Simulation summary

Ac7Pt5Tl (space group Cmcm) by r²SCAN → density 10.74 g/cm³, energy above competing phases 7 meV/atom, cohesive energy 5.32 eV/atom, states at Fermi level 0.61 per eV per atom
bismuth indium sulfide (BiInS₂) (space group P2₁/m), neutral Bi vacancy defect (Vac_Bi) by r²SCAN+rVV10 → change of the net moment by a vacancy 0.00 μB
NiAs-type VP (space group P63/mmc) by r²SCAN → net moment 0.0 μB/atom
CrBaTeO₆ (space group C2) by r²SCAN+U → shear modulus 38 GPa, Young's modulus 101 GPa
yttrium aluminum selenide (YAlSe₃) (space group Pm) by r²SCAN → shear modulus 18 GPa, Young's modulus 45 GPa
TaNbW intermetallic (space group Fmm2), dilute Sc dopant by r²SCAN → heat of solution of Sc 0.85 eV, heat of solution of Sc at saturation 0.85 eV, change of volume by one atom of Sc 5.4 Å³
(010) AgGeSiP₃ surface (space group Cc), sites: 1 by the study of adsorption in the RPA (on RPBE's orbitals and r²SCAN's structures) → adsorption energy of CO in the RPA -0.08 eV
CrGaTeO₆ (space group P4₂nm) by r²SCAN → energy of formation -1.8 eV/atom